First-principles data

According to r²SCAN ΔSCF, an In atom (with a share of the trapped electrons; neighbours O at 2.13, 2.14, 2.24 and 2.35 Å; nearest metal In at 2.79 Å; 2.84 Å from the defect) at interstitial H (charge -1; as a hydroxyl; nearest metals Ga at 2.6 Å, In at 2.7 Å, In at 2.9 Å, In at 2.9 Å and Ga at 2.9 Å) in amorphous In-Ga oxide (In:Ga = 1:1) (remark: not checked against measurements; a learned potential made the glass; metals trap two of the electrons, and in HSE06 such forms are almost never as stable as charge +1; without the cell's charged background, about 0.2 eV higher per unit of positive charge) has a core-level In 3d binding-energy shift (relative to its element's mean in the defect-free film) of -0.26 eV. According to LAK ΔSCF on r²SCAN geometries, an In atom (neighbours O at 2.12, 2.14, 2.18, 2.20, 2.28 and 2.32 Å; nearest metal Zn at 3.31 Å) in amorphous phase of In-Ga-Zn-O with 3:1:1 cation stoichiometry (pristine, quenched model 5) (remark: not checked against measurements; a learned potential made the glass) has a core-level In 3d binding-energy shift (relative to its element's mean in the defect-free film) of -0.18 eV. According to HSE06 ΔSCF on r²SCAN geometries, an In atom (neighbours O at 2.05, 2.16, 2.16, 2.19 and 2.25 Å; nearest metal In at 3.02 Å; 2.42 Å from the defect) at an O vacancy (charge +2; the missing O was bonded to 2 In and 2 Zn; nearest metals Zn at 2.0 Å, In at 2.2 Å, Zn at 2.3 Å, In at 2.4 Å and In at 3.6 Å) in amorphous In-Zn oxide (In:Zn = 2:1) (remark: not checked against measurements; a learned potential made the glass; includes a lasting rearrangement of the glass; without the cell's charged background, about 0.2 eV higher per unit of positive charge) has a core-level In 3d binding-energy shift (relative to its element's mean in the defect-free film) of 0.45 eV. At the r²SCAN ΔSCF level, an In atom (neighbours O at 2.07, 2.11, 2.12, 2.22 and 2.52 Å; nearest metal Zn at 3.02 Å; 3.57 Å from the defect) at an O vacancy (charge +2; the missing O was bonded to 3 In and 1 Zn; nearest metals In at 2.1 Å, In at 2.4 Å, In at 2.7 Å, Zn at 2.8 Å and Zn at 3.4 Å) in amorphous phase of In-Ga-Zn-O with 2:1:3 cation stoichiometry (remark: not checked against measurements; a learned potential made the glass; includes a lasting rearrangement of the glass; without the cell's charged background, about 0.2 eV higher per unit of positive charge) shows a core-level In 3d binding-energy shift (relative to its element's mean in the defect-free film) of 0.42 eV.